Computed values

Compound & Space group & Functional & Total magnetic moment per atom [μ_B/atom] \\
\hline
rhombohedral MnPb$_{3}$O$_{8}$ & R-3m, #166 & ωB97X & 0.25 \\